Simulation summary

Within HSE06 on r2SCAN geometries, a Ga atom (bonded to 4 O; 2.80 Å from the defect) at an O vacancy (charge 0; the missing O was bonded to 3 In and 1 Ga; nearest metals In at 1.7 Å, In at 2.3 Å, Ga at 2.5 Å, Ga at 2.8 Å and In at 2.8 Å) in amorphous phase of In-Ga-Zn-O with 2:3:1 cation stoichiometry (remark: such values missed their lab check; a learned potential made the glass; the sign means little, as η is near 1) is found to have a quadrupole coupling C_Q of ⁷¹Ga of 21.1 MHz.
Within r2SCAN with semicore states, a Ga atom (bonded to 4 O at 1.83 to 1.90 Å) in amorphous phase of In-Ga-Zn-O with 1:2:1 cation stoichiometry (quenched, defect-free, sample ID 5) (remark: such values missed their lab check; a learned potential made the glass) is found to have a quadrupole coupling C_Q of ⁷¹Ga of 13.5 MHz.
Within LAK on r2SCAN geometries, a Ga atom (bonded to 5 O; 2.51 Å from the defect) at an O vacancy holding one H (charge +1; as H on metal; the missing O was bonded to 3 Ga; nearest metals Ga at 1.6 Å, Ga at 2.7 Å, Ga at 3.2 Å, Ga at 3.4 Å and Zn at 3.4 Å) in amorphous Ga-Zn-O with Ga:Zn = 2:1 (remark: such values missed their lab check; a learned potential made the glass) is found to have a quadrupole coupling C_Q of ⁷¹Ga of 24.4 MHz.
Within r2SCAN, a Ga atom (bonded to 4 O; 3.82 Å from the defect) at an O vacancy holding one H (charge -1; as H on metal; the missing O was bonded to 1 In and 2 Ga; nearest metals Ga at 1.3 Å, Ga at 2.0 Å, In at 2.2 Å, Ga at 3.5 Å and Ga at 3.6 Å) in amorphous In-Ga oxide (In:Ga = 1:5) (remark: such values missed their lab check; a learned potential made the glass; metals trap two of the electrons, and in HSE06 such forms are almost never as stable as charge +1) is found to have a quadrupole coupling C_Q of ⁷¹Ga of 15.5 MHz and a field-gradient asymmetry η of 0.45.
A Ga atom (bonded to 4 O; 3.52 Å from the defect) at an O vacancy (charge 0; the missing O was bonded to 3 Ga; nearest metals Ga at 1.5 Å, Ga at 1.5 Å, Ga at 2.4 Å, Ga at 2.9 Å and Ga at 3.3 Å) in amorphous Ga-Zn-O with Ga:Zn = 5:1 was studied in HSE06 on r2SCAN geometries (remark: such values missed their lab check; a learned potential made the glass), where its quadrupole coupling C_Q of ⁷¹Ga equals -13.1 MHz.
Within HSE06 on r2SCAN geometries, a Ga atom (bonded to 4 O; to 5 O without the defect; 2.76 Å from the defect) at interstitial H (charge +1; as a hydroxyl; nearest metals Ga at 2.5 Å, Ga at 2.5 Å, Ga at 2.6 Å, Ga at 2.8 Å and Ga at 2.8 Å) in non-crystalline Ga2O3 (remark: such values missed their lab check; a learned potential made the glass) is found to have a quadrupole coupling C_Q of ⁷¹Ga of 19.4 MHz.
A Ga atom (bonded to 4 O; 3.80 Å from the defect) at an O vacancy (charge 0; the missing O was bonded to 3 In; nearest metals In at 1.7 Å, In at 2.0 Å, In at 2.3 Å, Ga at 3.0 Å and Ga at 3.5 Å) in amorphous phase of In-Ga-Zn-O with 3:2:1 cation stoichiometry was studied in LAK on r2SCAN geometries (remark: such values missed their lab check; a learned potential made the glass), where its quadrupole coupling C_Q of ⁷¹Ga equals 14.8 MHz.
A Ga atom (bonded to 4 O; to 5 O without the defect; 3.56 Å from the defect) at an O vacancy holding one H (charge -1; as H on metal; the missing O was bonded to 2 Ga and 1 Zn; nearest metals Ga at 1.3 Å, Ga at 1.7 Å, Zn at 2.1 Å, Ga at 3.0 Å and Ga at 3.5 Å) in amorphous phase of In-Ga-Zn-O with 1:4:1 cation stoichiometry was studied in LAK on r2SCAN geometries (remark: such values missed their lab check; a learned potential made the glass; metals trap two of the electrons, and in HSE06 such forms are almost never as stable as charge +1), where its quadrupole coupling C_Q of ⁷¹Ga equals 11.7 MHz.
A Ga atom (bonded to 4 O at 1.84 to 1.87 Å) (the lower in coupling of 2 such) in amorphous Ga-Zn-O with Ga:Zn = 1:1 (quenched, defect-free, sample ID 7) was studied in LAK on r2SCAN geometries (remark: such values missed their lab check; a learned potential made the glass), where its quadrupole coupling C_Q of ⁷¹Ga equals 7.3 MHz.
A Ga atom (bonded to 4 O; 3.16 Å from the defect) at an O vacancy with one H 3.9 Å away (charge -1; as H on metal; the missing O was bonded to 1 Ga and 3 Zn; the metals nearest to the vacant site are Ga at 1.6 Å, Zn at 1.6 Å, Ga at 2.0 Å, Ga at 3.2 Å and Ga at 3.3 Å) in amorphous phase of In-Ga-Zn-O with 1:3:2 cation stoichiometry was studied in LAK on r2SCAN geometries (remark: such values missed their lab check; a learned potential made the glass; it may ionize in a larger cell; metals trap two of the electrons, and in HSE06 such forms are almost never as stable as charge +1; the sign means little, as η is near 1), where its quadrupole coupling C_Q of ⁷¹Ga equals -9.8 MHz.
Within r2SCAN, a Ga atom (bonded to 3 O and 1 H; to 4 O without the defect; 1.74 Å from the defect) at an O vacancy holding one H (charge +1; as H on metal; the missing O was bonded to 3 Ga; nearest metals Ga at 1.8 Å, Ga at 1.9 Å, Ga at 2.5 Å, Zn at 3.4 Å and Zn at 3.6 Å) in amorphous Ga-Zn-O with Ga:Zn = 1:2 (remark: such values missed their lab check; a learned potential made the glass; includes a lasting rearrangement of the glass) is found to have a quadrupole coupling C_Q of ⁷¹Ga of 31.5 MHz and a field-gradient asymmetry η of 0.35.
Within r2SCAN, a Ga atom (with a share of the trapped electrons; neighbours O at 1.93, 2.03, 2.03 and 2.07 Å; nearest metal Ga at 2.60 Å; 1.21 Å from the defect) at an O vacancy with one H 3.7 Å away (charge -1; as H on metal; the missing O was bonded to 1 In, 1 Ga and 2 Zn; the metals nearest to the vacant site are Ga at 1.2 Å, Ga at 1.7 Å, Ga at 2.8 Å, Zn at 3.0 Å and In at 3.3 Å) in amorphous InGaZnO4 generated with a cooling rate of 3 K/ps (remark: such values missed their lab check; a learned potential made the glass; it may ionize in a larger cell; metals trap two of the electrons, and in HSE06 such forms are almost never as stable as charge +1; the sign means little, as η is near 1) is found to have a quadrupole coupling C_Q of ⁷¹Ga of -12.4 MHz and a field-gradient asymmetry η of 0.93.
A Ga atom (bonded to 6 O; to 5 O without the defect; 2.91 Å from the defect) at interstitial H (charge -1; as a hydroxyl; nearest metals In at 2.5 Å, In at 2.5 Å, In at 2.5 Å, Ga at 2.9 Å and Ga at 3.1 Å) in amorphous In-Ga oxide (In:Ga = 1:2) was studied in LAK on r2SCAN geometries (remark: such values missed their lab check; a learned potential made the glass; metals trap two of the electrons, and in HSE06 such forms are almost never as stable as charge +1; includes a lasting rearrangement of the glass; the sign means little, as η is near 1), where its quadrupole coupling C_Q of ⁷¹Ga equals -12.6 MHz.
Within LAK on r2SCAN geometries, a Ga atom (bonded to 4 O; 3.87 Å from the defect) at an O vacancy holding one H (charge +1; as H on metal; the missing O was bonded to 2 In and 2 Ga; nearest metals Ga at 2.1 Å, In at 2.2 Å, Ga at 2.4 Å, In at 2.9 Å and In at 3.4 Å) in amorphous In-Ga oxide (In:Ga = 1:1) (remark: such values missed their lab check; a learned potential made the glass; the structure isn't a minimum in HSE06; the sign means little, as η is near 1) is found to have a quadrupole coupling C_Q of ⁷¹Ga of -19.7 MHz.
A Ga atom (bonded to 4 O; 3.50 Å from the defect) at an O vacancy (charge +2; the missing O was bonded to 1 In and 3 Zn; nearest metals Zn at 2.0 Å, Zn at 2.0 Å, In at 2.4 Å, Zn at 2.5 Å and Zn at 2.9 Å) in amorphous phase of In-Ga-Zn-O with 1:3:6 cation stoichiometry was studied in LAK on r2SCAN geometries (remark: such values missed their lab check; a learned potential made the glass), where its quadrupole coupling C_Q of ⁷¹Ga equals -8.3 MHz.
A Ga atom (bonded to 6 O; to 5 O without the defect; 3.98 Å from the defect) at an O vacancy with one H 2.2 Å away (charge -1; as H on metal; the missing O was bonded to 4 In; the metals nearest to the vacant site are In at 1.8 Å, In at 2.0 Å, In at 2.4 Å, In at 2.6 Å and In at 3.7 Å) in amorphous In-Ga-Zn oxide (In:Ga:Zn = 3:1:1) was studied in LAK on r2SCAN geometries (remark: such values missed their lab check; a learned potential made the glass; it may ionize in a larger cell; metals trap two of the electrons, and in HSE06 such forms are almost never as stable as charge +1), where its quadrupole coupling C_Q of ⁷¹Ga equals -12.2 MHz.
A Ga atom (bonded to 4 O; 3.98 Å from the defect) at interstitial H (charge +1; as a hydroxyl; nearest metals Zn at 2.5 Å, Zn at 2.5 Å, Zn at 2.6 Å, In at 2.7 Å and In at 3.2 Å) in amorphous In-Ga-Zn oxide (In:Ga:Zn = 2:1:3) was studied in r2SCAN (remark: such values missed their lab check; a learned potential made the glass; includes a lasting rearrangement of the glass), where its quadrupole coupling C_Q of ⁷¹Ga equals -15.6 MHz and its field-gradient asymmetry η equals 0.85.